ordered Mg0.5Zn0.5S (No. 122)
functional: r2SCAN
maximum e_33 over all directions: 0.27 C/m2
longitudinal piezoelectric d constant maximised over direction: 3.5 pC/N
largest piezoelectric shear constant d: 6.8 pC/N
magnitude of the hydrostatic piezoelectric coefficient d_h: 0.0 pC/N
highest longitudinal piezoelectric coefficient g: 52.2 mV m/N
highest thickness coupling coefficient k_t²: 0.9 %

In2TeSe (P-6m2)
functional: r2SCAN+rVV10 and r2SCAN
maximum e_33 over all directions: 0.02 C/m2
longitudinal piezoelectric d constant maximised over direction: 0.4 pC/N
largest piezoelectric shear constant d: 0.7 pC/N
magnitude of the hydrostatic piezoelectric coefficient d_h: 0.0 pC/N
highest longitudinal piezoelectric coefficient g: 3.6 mV m/N
highest thickness coupling coefficient k_t²: 0.0 %

ordered Ga0.75Al0.25N (No. 215)
functional: r2SCAN
maximum e_33 over all directions: 0.46 C/m2
longitudinal piezoelectric d constant maximised over direction: 1.4 pC/N
largest piezoelectric shear constant d: 2.3 pC/N
magnitude of the hydrostatic piezoelectric coefficient d_h: 0.0 pC/N
highest longitudinal piezoelectric coefficient g: 16.2 mV m/N
highest thickness coupling coefficient k_t²: 0.6 %

LaMoO6Sc (No. 149)
functional: r2SCAN
maximum e_33 over all directions: 0.79 C/m2
longitudinal piezoelectric d constant maximised over direction: 3.5 pC/N
largest piezoelectric shear constant d: 20.1 pC/N
magnitude of the hydrostatic piezoelectric coefficient d_h: 0.0 pC/N
highest longitudinal piezoelectric coefficient g: 10.4 mV m/N
highest thickness coupling coefficient k_t²: 0.8 %

MnO24P6Sb3 (No. 1)
functional: r2SCAN+U and HSE06
maximum e_33 over all directions: 0.14 C/m2
longitudinal piezoelectric d constant maximised over direction: 3.1 pC/N
largest piezoelectric shear constant d: 6.9 pC/N
magnitude of the hydrostatic piezoelectric coefficient d_h: 0.4 pC/N
highest longitudinal piezoelectric coefficient g: 52.7 mV m/N
highest thickness coupling coefficient k_t²: 0.3 %

BaBiRuO6 (P312)
functional: r2SCAN and HSE06
maximum e_33 over all directions: 0.35 C/m2
longitudinal piezoelectric d constant maximised over direction: 5.6 pC/N
largest piezoelectric shear constant d: 12.0 pC/N
magnitude of the hydrostatic piezoelectric coefficient d_h: 0.0 pC/N
highest longitudinal piezoelectric coefficient g: 34.4 mV m/N
highest thickness coupling coefficient k_t²: 0.4 %

B4BiGa3O12 (No. 155)
functional: r2SCAN
maximum e_33 over all directions: 0.41 C/m2
longitudinal piezoelectric d constant maximised over direction: 3.1 pC/N
largest piezoelectric shear constant d: 7.1 pC/N
magnitude of the hydrostatic piezoelectric coefficient d_h: 0.0 pC/N
highest longitudinal piezoelectric coefficient g: 27.4 mV m/N
highest thickness coupling coefficient k_t²: 0.4 %

CrMgMn3O8 (No. 8)
functional: r2SCAN+U and HSE06
maximum e_33 over all directions: 0.32 C/m2
longitudinal piezoelectric d constant maximised over direction: 1.6 pC/N
largest piezoelectric shear constant d: 2.8 pC/N
magnitude of the hydrostatic piezoelectric coefficient d_h: 1.3 pC/N
highest longitudinal piezoelectric coefficient g: 18.8 mV m/N
highest thickness coupling coefficient k_t²: 0.4 %

FNbO2 (No. 9)
functional: r2SCAN
maximum e_33 over all directions: 4.33 C/m2
highest longitudinal piezoelectric coefficient g: 92.6 mV m/N
highest thickness coupling coefficient k_t²: 34.7 %
maximum thickness-shear electromechanical coupling coefficient k²: 22.9 %
maximum clamped-film piezoelectric constant e_31,f: 1.59 C/m2
maximum piezoelectric energy-harvesting figure of merit (FOM): 6.1 GPa

AsO5Sb (No. 19)
functional: r2SCAN
maximum e_33 over all directions: 0.06 C/m2
longitudinal piezoelectric d constant maximised over direction: 0.5 pC/N
largest piezoelectric shear constant d: 1.8 pC/N
magnitude of the hydrostatic piezoelectric coefficient d_h: 0.0 pC/N
highest longitudinal piezoelectric coefficient g: 7.4 mV m/N
highest thickness coupling coefficient k_t²: 0.0 %

PtRuSb2Zr2 (No. 122)
functional: r2SCAN
maximum e_33 over all directions: 0.42 C/m2
longitudinal piezoelectric d constant maximised over direction: 3.0 pC/N
largest piezoelectric shear constant d: 6.6 pC/N
magnitude of the hydrostatic piezoelectric coefficient d_h: 0.0 pC/N
highest longitudinal piezoelectric coefficient g: 14.4 mV m/N
highest thickness coupling coefficient k_t²: 0.4 %

IrSbTe (No. 198)
functional: r2SCAN
maximum e_33 over all directions: 0.16 C/m2
longitudinal piezoelectric d constant maximised over direction: 1.1 pC/N
largest piezoelectric shear constant d: 1.8 pC/N
magnitude of the hydrostatic piezoelectric coefficient d_h: 0.0 pC/N
highest longitudinal piezoelectric coefficient g: 5.1 mV m/N
highest thickness coupling coefficient k_t²: 0.1 %

Ag2HgSI2 (Cmc21)
functional: r2SCAN+rVV10 and r2SCAN
maximum e_33 over all directions: 0.30 C/m2
magnitude of the hydrostatic piezoelectric coefficient d_h: 2.4 pC/N
highest thickness coupling coefficient k_t²: 2.0 %
maximum clamped-film piezoelectric constant e_31,f: 0.24 C/m2
maximum piezoelectric energy-harvesting figure of merit (FOM): 0.75 GPa

HfS5SeZr (No. 6)
functional: r2SCAN+rVV10 and r2SCAN
maximum e_33 over all directions: 0.32 C/m2
longitudinal piezoelectric d constant maximised over direction: 3.0 pC/N
largest piezoelectric shear constant d: 3.9 pC/N
magnitude of the hydrostatic piezoelectric coefficient d_h: 2.7 pC/N
highest longitudinal piezoelectric coefficient g: 31.8 mV m/N
highest thickness coupling coefficient k_t²: 1.0 %

MgAlON (Pca21)
functional: r2SCAN
maximum e_33 over all directions: 1.59 C/m2
longitudinal piezoelectric d constant maximised over direction: 8.9 pC/N
largest piezoelectric shear constant d: 11.2 pC/N
magnitude of the hydrostatic piezoelectric coefficient d_h: 1.0 pC/N
highest longitudinal piezoelectric coefficient g: 99.5 mV m/N
highest thickness coupling coefficient k_t²: 12.0 %

ordered Mg0.5Hg0.5Se (No. 33)
functional: r2SCAN+rVV10 and r2SCAN
maximum e_33 over all directions: 0.33 C/m2
longitudinal piezoelectric d constant maximised over direction: 8.1 pC/N
largest piezoelectric shear constant d: 18.7 pC/N
magnitude of the hydrostatic piezoelectric coefficient d_h: 1.2 pC/N
highest longitudinal piezoelectric coefficient g: 70.1 mV m/N
highest thickness coupling coefficient k_t²: 1.2 %

Ag2BaF8 (No. 82)
functional: r2SCAN
maximum e_33 over all directions: 0.25 C/m2
longitudinal piezoelectric d constant maximised over direction: 12.9 pC/N
magnitude of the hydrostatic piezoelectric coefficient d_h: 0.0 pC/N
highest longitudinal piezoelectric coefficient g: 209 mV m/N
highest thickness coupling coefficient k_t²: 2.6 %
maximum thickness-shear electromechanical coupling coefficient k²: 7.9 %

AlO6Sc3 (No. 36)
functional: r2SCAN
maximum e_33 over all directions: 0.59 C/m2
longitudinal piezoelectric d constant maximised over direction: 2.9 pC/N
largest piezoelectric shear constant d: 7.6 pC/N
magnitude of the hydrostatic piezoelectric coefficient d_h: 0.2 pC/N
highest longitudinal piezoelectric coefficient g: 19.6 mV m/N
highest thickness coupling coefficient k_t²: 0.7 %

Al2CaN6Si2Sr (No. 1)
functional: r2SCAN
maximum e_33 over all directions: 0.75 C/m2
longitudinal piezoelectric d constant maximised over direction: 3.7 pC/N
largest piezoelectric shear constant d: 8.2 pC/N
magnitude of the hydrostatic piezoelectric coefficient d_h: 2.2 pC/N
highest longitudinal piezoelectric coefficient g: 36.0 mV m/N
highest thickness coupling coefficient k_t²: 1.8 %

ordered Mg0.2Cd0.8O (No. 82)
functional: r2SCAN
maximum e_33 over all directions: 1.02 C/m2
longitudinal piezoelectric d constant maximised over direction: 14.0 pC/N
largest piezoelectric shear constant d: 24.6 pC/N
magnitude of the hydrostatic piezoelectric coefficient d_h: 0.0 pC/N
highest longitudinal piezoelectric coefficient g: 128 mV m/N
highest thickness coupling coefficient k_t²: 6.9 %

Na2Ca3Al2F14 (I213)
functional: r2SCAN
maximum e_33 over all directions: 0.17 C/m2
longitudinal piezoelectric d constant maximised over direction: 2.5 pC/N
largest piezoelectric shear constant d: 4.4 pC/N
magnitude of the hydrostatic piezoelectric coefficient d_h: 0.0 pC/N
highest longitudinal piezoelectric coefficient g: 40.5 mV m/N
highest thickness coupling coefficient k_t²: 0.4 %

CuAu-ordered AlCuS2
functional: r2SCAN
maximum e_33 over all directions: 0.11 C/m2
longitudinal piezoelectric d constant maximised over direction: 1.1 pC/N
largest piezoelectric shear constant d: 2.2 pC/N
magnitude of the hydrostatic piezoelectric coefficient d_h: 0.0 pC/N
highest longitudinal piezoelectric coefficient g: 14.9 mV m/N
highest thickness coupling coefficient k_t²: 0.1 %

InLa5Se8 (No. 82)
functional: r2SCAN+rVV10 and r2SCAN
maximum e_33 over all directions: 0.45 C/m2
longitudinal piezoelectric d constant maximised over direction: 8.8 pC/N
largest piezoelectric shear constant d: 16.8 pC/N
magnitude of the hydrostatic piezoelectric coefficient d_h: 0.0 pC/N
highest longitudinal piezoelectric coefficient g: 38.7 mV m/N
highest thickness coupling coefficient k_t²: 0.9 %

AgAl5Se8 (No. 111)
functional: r2SCAN+rVV10 and r2SCAN
maximum e_33 over all directions: 0.13 C/m2
longitudinal piezoelectric d constant maximised over direction: 2.7 pC/N
largest piezoelectric shear constant d: 5.0 pC/N
magnitude of the hydrostatic piezoelectric coefficient d_h: 0.0 pC/N
highest longitudinal piezoelectric coefficient g: 37.4 mV m/N
highest thickness coupling coefficient k_t²: 0.4 %